Computed values

We ran r²SCAN on La2Pd3Si in Pmm2, no. 25 and found that its average Bader volume of La is 21.6 Å^3, its average Bader volume of Pd is 23.6 Å^3 and its average Bader volume of Si is 19.6 Å^3.
We ran r²SCAN on AgInW2O8 in P2/c, no. 13 and found that its average Bader volume of Ag is 17.8 Å^3, its average Bader volume of In is 11.5 Å^3, its average Bader volume of W is 9.1 Å^3 and its average Bader volume of O is 13.0 Å^3.
We ran r²SCAN on Ca6RhAu5 in Immm and found that its average Bader volume of Ca is 13.6 Å^3, its average Bader volume of Rh is 30.8 Å^3 and its average Bader volume of Au is 32.3 Å^3.
When Zr2B in Cmcm, no. 63 is calculated with r²SCAN, the average Bader volume of Zr is 19.2 Å^3 and the average Bader volume of B is 12.2 Å^3.
We ran r²SCAN on Fe3SnGe in R-3m, no. 166 and found that its average Bader volume of Fe is 11.9 Å^3, its average Bader volume of Sn is 22.5 Å^3 and its average Bader volume of Ge is 18.2 Å^3.
When Nb5Rh6Cu in Immm, no. 71 is calculated with r²SCAN, the average Bader volume of Nb is 13.2 Å^3, the average Bader volume of Rh is 17.4 Å^3 and the average Bader volume of Cu is 11.6 Å^3.
We ran r²SCAN on LaPdAuAl2 in P4/nmm, no. 129 and found that its average Bader volume of La is 22.1 Å^3, its average Bader volume of Pd is 25.8 Å^3, its average Bader volume of Au is 34.7 Å^3 and its average Bader volume of Al is 9.3 Å^3.
When SbAsTeSe2 in R3m, no. 160 is calculated with r2SCAN+rVV10, the average Bader volume of Sb is 22.0 Å^3, the average Bader volume of As is 19.9 Å^3, the average Bader volume of Te is 34.7 Å^3 and the average Bader volume of Se is 28.8 Å^3.
We ran r²SCAN on SrMg8Ga4 in I4/mmm, no. 139 and found that its average Bader volume of Sr is 21.5 Å^3, its average Bader volume of Mg is 10.3 Å^3 and its average Bader volume of Ga is 40.5 Å^3.
We ran r²SCAN on Y3Pt8Ag in R3m, no. 160 and found that its average Bader volume of Y is 14.4 Å^3, its average Bader volume of Pt is 19.7 Å^3 and its average Bader volume of Ag is 18.4 Å^3.
When GaZr4N3 in P63/mmc is calculated with r²SCAN, the average Bader volume of Ga is 23.4 Å^3, the average Bader volume of Zr is 12.9 Å^3 and the average Bader volume of N is 12.5 Å^3.
We ran r²SCAN on La4Zn2InAl in R-3m, no. 166 and found that its average Bader volume of La is 26.0 Å^3, its average Bader volume of Zn is 26.9 Å^3, its average Bader volume of In is 36.0 Å^3 and its average Bader volume of Al is 32.1 Å^3.